First-principles data

| Crystal | Symmetry | Functional | Heat of formation [eV atom⁻¹] |
|---|---|---|---|
| Rb2Cu3PaCl12 | C2/m, monoclinic | r2SCAN+U+rVV10 | -1.51 |
| Sc2Sn | P63/mmc, hexagonal | DFT-r2SCAN | -0.64 |
| C7H5ClO3 | P21/c, monoclinic | r2SCAN+rVV10 | -0.45 |
| SrCu3Ge2 | C2/m, monoclinic | DFT-r2SCAN | -0.28 |
| Cs3SrPu2Br9 | P-3m1, trigonal | r2SCAN+U | -2.06 |
| Sc6Sb3TeSe2 | C2/m | DFT-r2SCAN | -1.37 |
| V6RhSi | Pm-3 | DFT-r2SCAN | -0.41 |
| Ti2PtCu3 | Fddd, orthorhombic | DFT-r2SCAN | -0.34 |